First-principles data

## tetragonal U2O2Te in I4/mmm, no. 139, neutral U monovacancy, 25-atom cell, from the pure elements
DFT-PBEsol results
formation energy: 0.26 eV

## CuSn2GaO4 in C2/m, neutral O vacancy (next to 1 Cu, 2 Ga and 1 Sn), 32-atom cell, from the pure elements
DFT-r2SCAN results
formation energy: 4.38 eV

## Y3HfNi8 in R3m, neutral Y vacancy (next to 12 Ni and 4 Y), 36-atom cell, from the pure elements
DFT-r2SCAN results
formation energy: -0.20 eV

## trigonal Cu2In3 in P-3m1, no. 164, neutral Cu monovacancy, 30-atom cell, In-rich
PET-MAD-S 1.6 (machine-learned potential) results
formation energy: -0.19 eV

## Y2RuNiGa4 in Amm2, neutral Ru-on-Ni antisite, 32-atom cell, from the pure elements
DFT-PBEsol results
formation energy: 0.61 eV

## monoclinic Ba2SrPd9 in C2/m, no. 12, neutral Pd monovacancy (site 1 of 3), 36-atom cell, from the pure elements
DFT-PBEsol results
remark: doubtful: it relaxed to a cell whose proportions differ from the given one's by over 8%
formation energy: 1.35 eV

## tetragonal MoGeSi in P4/nmm, no. 129, neutral Si monovacancy, 24-atom cell, from the pure elements
DFT-PBEsol results
formation energy: 2.80 eV

## Sc2Zn3Si in Fmmm, neutral Zn vacancy (site 2 of 2), 36-atom cell, from the pure elements
DFT-r2SCAN results
formation energy: 1.39 eV

## cubic MgRh2Al in Fm-3m, no. 225, neutral interstitial O, 32-atom cell, from the pure elements
DFT-r2SCAN results
formation energy: -0.14 eV

## V11Fe in C2/m, neutral V vacancy (site 1 of 5), 24-atom cell, Fe-rich
PET-OMat-S (machine-learned potential) results
formation energy: 2.23 eV

## orthorhombic ordered GaAs0.625Sb0.375 in Pmm2, no. 25, neutral Sb monovacancy (site 1 of 2), 32-atom cell, from the pure elements
DFT-PBEsol results
formation energy: 2.53 eV

## orthorhombic Mg3RhAg in Cmcm, no. 63, neutral Mg monovacancy (next to 2 Ag, 9 Mg and 3 Rh), 30-atom cell, from the pure elements
DFT-PBEsol results
formation energy: 1.77 eV